Crystal; Case; Theory; Remark; Result
reaction MoCp(CO)2(NO)* → Mo(CO)2(NO)* + (Cp)* on Mo(110) precovered with 1.7 (Cp) per nm²; A = 1.75 nm²; rev-vdW-DF2; "this method missed its lab check on clean surfaces' barriers; an adsorbed state may be short-lived; it may split as it lands; the barrier may be too high, as the path starts above the reactants' lowest state"; activation energy from the adsorbed reactant 2.92 eV
the reaction SiF3I* → SiF3* + I* on Si-terminated C54-TiSi2(111); -; optB88-vdW//rev-vdW-DF2; the same calculation in rev-vdW-DF2 missed its lab check; "activation energy from the adsorbed reactant 0.31 eV; apparent activation energy relative to the gas-phase reactant -0.11 eV"
*NHN → *NH + *N over Ir(211); -; optB88-vdW//rev-vdW-DF2; the same calculation in rev-vdW-DF2 missed its lab check; activation energy from the adsorbed reactant 0.68 eV
reaction Rh(acac)3* → Rh(CH3C(O)CHC(CH2)O)(acac)2* + H* on Rh(111) precovered with 10.2 Si per nm²; 1.57 nm² cell, acac: acetylacetonate; rev-vdW-DF2; "this method missed its lab check on clean surfaces' barriers; the barrier may be too high, as the path starts above the reactants' lowest state; the surface itself rearranges"; "activation energy from the adsorbed reactant 1.02 eV; apparent activation energy relative to the gas-phase reactant -0.94 eV; change in apparent activation energy relative to the clean surface, both measured from the gas phase 1.11 eV"
surface reaction cyclo[CH(SiI2)CHCHCHCH](ads) → cyclo[CH(SiI)CHCHCHCH](ads) + I(ads) on CoSi(100) with mixed Co/Si termination; -; rev-vdW-DF2; "this method missed its lab check; a bond is so stretched that an adsorbate may be little more than its pieces"; activation energy from the adsorbed reactant 0.40 eV
fragmentation of adsorbed CHOH into CH and OH adspecies on Al-terminated RuAl(100); -; r²SCAN+rVV10//rev-vdW-DF2; the same calculation in rev-vdW-DF2 missed its lab check; activation energy from the adsorbed reactant 0.07 eV
*CH3C(O)2CHC(CH2)O → *CH3C(O)2CHC(CH)O + *H over Ru(10-15); -; r²SCAN+rVV10//rev-vdW-DF2; the same calculation in rev-vdW-DF2 missed its lab check; activation energy from the adsorbed reactant 1.11 eV
surface decomposition of AlH(CH3)* to Al(CH3)* + H* on the Al termination of Al3Ta(110); -; RPBE//rev-vdW-DF2; the top lies below the separated reactants or products; activation energy from the adsorbed reactant 0.41 eV
CH2NH_ads → CHNH_ads + H_ads on silicon-terminated tetragonal WSi2(112); -; rev-vdW-DF2; this method missed its lab check; "activation energy from the adsorbed reactant 1.14 eV; apparent activation energy relative to the gas-phase reactant -0.70 eV"
the reaction SiH2F2* → SiHF2* + H* on Si-terminated hexagonal MoSi2(10-11); -; RPBE//rev-vdW-DF2; the saddle is mainly another motion than the bond's breaking; "activation energy from the adsorbed reactant 0.46 eV; apparent activation energy relative to the gas-phase reactant 0.55 eV"
the reaction cyclo[CH(SiCl2)CHCHCHCH]* → cyclo[CH(SiCl)CHCHCHCH]* + Cl* on Ni/Si-terminated NiSi(111); -; rev-vdW-DF2; this method missed its lab check; activation energy from the adsorbed reactant 0.24 eV
the reaction Mo((CH3)3CNH)((CH3)3CN)(NH)* → Mo((CH3)3CN)2(NH)* + H* on Mo/N-terminated β-Mo2N(001); -; r²SCAN+rVV10//rev-vdW-DF2; the same calculation in rev-vdW-DF2 missed its lab check; activation energy from the adsorbed reactant 1.00 eV
*C2H5 → *C2H4 + *H over Ni(111); -; optB88-vdW//rev-vdW-DF2; the same calculation in rev-vdW-DF2 missed its lab check; activation energy from the adsorbed reactant 0.31 eV
dissociation of adsorbed C2 into 2 C adatoms on W(110); -; r²SCAN+rVV10//rev-vdW-DF2; the same calculation in rev-vdW-DF2 missed its lab check; activation energy from the adsorbed reactant 1.94 eV
reaction cyclo[CH(SiH)CHCHCHCH]* → (Cp)* + SiH* on Si-terminated Mo3Si(110); -; RPBE//rev-vdW-DF2; -; activation energy from the adsorbed reactant 0.88 eV
elementary step TaCl3* → TaCl2* + Cl* on the N-terminated (10-11) surface of ε-phase TaN; -; RPBE//rev-vdW-DF2; may be bound too weakly, as this method favours another spin; "activation energy from the adsorbed reactant 0.29 eV; apparent activation energy relative to the gas-phase reactant -3.88 eV"
reaction Ir(C2H4)(Cp)* → Ir(Cp)* + C2H4* on Al/Ir-terminated IrAl(110); -; RPBE//rev-vdW-DF2; -; activation energy from the adsorbed reactant 0.99 eV
the reaction Ti(N(CH3)2)(Cp)* → Ti(N(CH3)2)* + (Cp)* on N/Ti-terminated TiN(100); -; RPBE//rev-vdW-DF2; -; activation energy from the adsorbed reactant 2.75 eV
elementary step SiFCH3* → SiCH3* + F* on the Ni-terminated (100) surface of δ-Ni2Si (axes b < a < c); -; optB88-vdW//rev-vdW-DF2; the same calculation in rev-vdW-DF2 missed its lab check; activation energy from the adsorbed reactant 0.74 eV
breakdown of Hf(NH2)I2 already adsorbed on Hf/N-terminated HfN(100) into HfI2* and NH2*; -; r²SCAN+rVV10//rev-vdW-DF2; the same calculation in rev-vdW-DF2 missed its lab check; activation energy from the adsorbed reactant 1.20 eV
surface decomposition of AlBrI2* to AlI2* + Br* on the Al termination of Al3Ti(110); -; RPBE//rev-vdW-DF2; -; "activation energy from the adsorbed reactant 0.08 eV; apparent activation energy relative to the gas-phase reactant -1.26 eV"
Me-amd* + SiI2* formation from SiI2N(C(CH3)(NCH3))(CH3)* on (111)-oriented, Si-terminated NiSi2; Me-amd: N,N'-dimethylacetamidinate; optB88-vdW//rev-vdW-DF2; "the same calculation in rev-vdW-DF2 missed its lab check; a reactant or product has no intact minimum"; activation energy from the adsorbed reactant 0.65 eV
the reaction TiI3* → TiI2* + I* on Si-terminated TiSi(210) (axes b < c < a); -; r²SCAN+rVV10//rev-vdW-DF2; "the same calculation in rev-vdW-DF2 missed its lab check; the top lies below the separated reactants or products"; activation energy from the adsorbed reactant 0.56 eV
the reaction CH3NH2* → CH3* + NH2* on Si-terminated IrSi(011) (axes b < a < c); -; rev-vdW-DF2; this method missed its lab check; "activation energy from the adsorbed reactant 1.86 eV; apparent activation energy relative to the gas-phase reactant 0.29 eV"